Computed values

| Crystal | Space group | Method | Calculated Eg (direct) [eV] |
|---|---|---|---|
| Hf2PtSe6 | R-3 | HSE06+D3(BJ) | 1.703 |